Simulation summary

Si/Ti-terminated Ti5Si3(0001) with adsorbed CH3N by rev-vdW-DF2 (remark: the program warned about an electronic state) -> shortest bond from adsorbate C to surface Ti 2.51 Å, shortest bond from adsorbate H to surface Ti 2.11 Å, shortest bond from adsorbate N to surface Ti 2.01 Å, longest C-H bond length within the adsorbate 1.15 Å, C-N bond length within the adsorbate 1.45 Å
N/Ti-terminated TiN(100) with adsorbed CHCHCHCH by rev-vdW-DF2 -> shortest bond from adsorbate C to surface Ti 2.12 Å, longest C-H bond length within the adsorbate 1.11 Å, longest C-C bond length within the adsorbate 1.45 Å
CCC adsorbed on Al-terminated γ-TiAl(110) by rev-vdW-DF2 -> shortest bond from adsorbate C to surface Ti 2.10 Å, shortest bond from adsorbate C to surface Al 2.10 Å, C-C bond length within the adsorbate 1.40 Å
ZrCp(NMe2)3 adsorbed on bare Ti(0001), undissociated, 0.84 molecules/nm² by vdW-DF2 (remark: at best metastable, as a reacted form is lower in r2SCAN+rVV10) -> shortest bond from adsorbate C to surface Ti 2.14 Å
CN/TiSi(210) adsorption system (Si-terminated surface, crystal axes chosen so that b < c < a) by rev-vdW-DF2 -> shortest bond from adsorbate C to surface Ti 2.02 Å, shortest bond from adsorbate C to surface Si 2.11 Å, shortest bond from adsorbate N to surface Ti 2.03 Å, shortest bond from adsorbate N to surface Si 2.19 Å, C-N bond length within the adsorbate 1.28 Å